Calculated properties

1. Ge+Ti co-substituted ZrO2 with the tetragonal P42/nmc structure (cation-site fractions: 6.25% Ge, 6.25% Ti), zero external stress, random alloy modelled by one Zr28Ge2Ti2O64 SQS: LDA (remark: not checked against measurements) mean optical permittivity 5.63
2. charge-compensated Al-doped tetragonal Hf0.25Zr0.75O2 (P42/nmc) with Al on 12.5% of cation sites and vacancies on 3.12% of O sites, zero external stress, random alloy modelled by one Zr21Hf7Al4O62 SQS: r²SCAN (remark: not checked against measurements; the tetragonal cell is distorted, and is tetragonal only on average) mean optical permittivity 4.74